DFT (r2SCAN) predicts that Si substituting for W at the (211) twin boundary in C11b WSi2 (antisite areal density 1/0.85 nm⁻²) (remark: not checked against measurements) has a solute binding energy at the most stable site relative to a substitutional site in bulk WSi2, negative if bound of -2.37 eV.
DFT (r2SCAN) predicts that Mo substituting for W at the coincidence interface of tetragonal WSi2(110) with Ti-terminated TiN(111) (one solute atom per 0.71 nm², matched at 4:9 surface cells, rotated by 0.2°, TiN strained by 1.2% and 0.4%) (remark: not checked against measurements; an idealized interface, with no sites tried inside the TiN) has a solute binding energy at the most stable site relative to a substitutional site in bulk WSi2, negative if bound of -0.07 eV.
RPBE predicts that substitutional Al on W sites at the WSi2(110)/TaN(0001) interface (tetragonal WSi2, Ta-terminated WC-type TaN) (interfacial solute density of one atom per 0.71 nm², 4:9 surface cells in coincidence at 0.2°, TaN side strained by 3.1% and 2.3%) (remark: not checked against measurements; an idealized interface, with no sites tried inside the TaN) has a solute binding energy at the most stable site relative to a substitutional site in bulk WSi2, negative if bound of -1.93 eV.
DFT (r2SCAN) gives Ti_W at the coincidence interface of tetragonal WSi2(110) with 3C-SiC(111) terminated by Si (most open W site substituted (one solute per 0.71 nm²), 4:9 commensurate cells, misorientation 0.2°, SiC strains -1.7% and -2.5%) (remark: not checked against measurements; an idealized interface, with no sites tried inside the SiC) an E_seg relative to a substitutional site in bulk WSi2 (negative if bound) of -0.38 eV.